DFT results

- breakdown of CH$_{3}$C(C)CHC(C)CH$_{3}$* into CH$_{3}$C(C)CH* and CH$_{3}$CC* on an Ru(0001) surface carrying a preadsorbed N layer of 3.9 atoms per nm², 1.02 nm² cell: harmonic transition-state theory on r2SCAN+rVV10//rev-vdW-DF2 (remark: the same calculation in rev-vdW-DF2 missed its lab check on clean surfaces' barriers; the layer rearranges into a higher form than its reference, and a lower one may exist; the search may have missed a lower arrangement of the layer) log10 of the forward rate constant in s⁻¹ (200 °C) -2.2, log10 of the forward rate constant in s⁻¹ (300 °C) 0.6, log10 of the forward rate constant in s⁻¹ (400 °C) 2.5, log10 of the backward rate constant in s⁻¹ (300 °C, per site at unit coverages) 5.8
- MoH$_{2}$* + H* → MoH* + H$_{2}$* on Mo(111): harmonic transition-state theory on optB88-vdW//rev-vdW-DF2 (remark: the same calculation in rev-vdW-DF2 missed its lab check on barriers) log10 of the forward rate constant in s⁻¹ (200 °C, per site at unit coverages) 2.3, log10 of the forward rate constant in s⁻¹ (300 °C, per site at unit coverages) 4.4, log10 of the forward rate constant in s⁻¹ (400 °C, per site at unit coverages) 5.9